Computed values

Compound; Symmetry; Theory; Remark; Result
ZnNi₃(P₂O₇)₂; P2₁/c; hybrid DFT (HSE06); -; calculated min. direct gap 5.32 eV
LaBiCl6; C2/m; r2SCAN+rVV10; -; "calculated min. direct gap 4.21 eV; calculated band-gap energy (incl. SOC) 3.08 eV"
Na₂CuHgBr₆; P1; hybrid DFT (HSE06); -; "calculated min. direct gap 2.05 eV; calculated band-gap energy (incl. SOC) 1.97 eV"
La₄CoCl₅; C2/m; hybrid DFT (HSE06); -; "calculated min. direct gap 0.76 eV; calculated band-gap energy (incl. SOC) 0.49 eV"
Na2Al2SnO6; P-31m; hybrid DFT (HSE06); -; "calculated min. direct gap 5.82 eV; calculated band-gap energy (incl. SOC) 5.66 eV; calculated E_g^dir (with SOC) 5.80 eV"
Pm₂P₃N₇; C2/c; hybrid DFT (HSE06); 4f levels left out; calculated min. direct gap 4.00 eV
Eu₂PuMoO₆; C2/m; hybrid DFT (HSE06); -; calculated min. direct gap 0.09 eV
Fr₂VTeSe₂; C2/m; hybrid DFT (HSE06); -; "calculated min. direct gap 2.03 eV; calculated band-gap energy (incl. SOC) 2.00 eV"
Sr2PtRuO6; C2/m; hybrid DFT (HSE06); -; calculated min. direct gap 0.80 eV
Rb₂NiPu₃O₁₂; R-3m; DFT (r2SCAN); -; "calculated min. direct gap 0.79 eV; calculated band-gap energy (incl. SOC) 0.63 eV"
Li₂P₂Se₆; C2/m; hybrid DFT (HSE06); -; "calculated min. direct gap 2.14 eV; calculated band-gap energy (incl. SOC) 1.95 eV"
Na6MoBr12; R-3; hybrid DFT (HSE06); -; "calculated min. direct gap 1.38 eV; calculated band-gap energy (incl. SOC) 1.16 eV; calculated E_g^dir (with SOC) 1.19 eV"
Fr₂KEuF₆; Fm-3m; hybrid DFT (HSE06); -; calculated min. direct gap 5.31 eV
C₁₂H₁₂Cl₃NO₂; P-1; hybrid DFT (HSE06); -; "calculated min. direct gap 1.79 eV; calculated band-gap energy (incl. SOC) 1.75 eV"
C₁₇H₁₇NO₃; P2₁/m; r2SCAN+rVV10; -; calculated min. direct gap 2.16 eV
PbFe4As10O22; P-1; r2SCAN+U+rVV10; -; "calculated min. direct gap 1.97 eV; calculated band-gap energy (incl. SOC) 1.96 eV"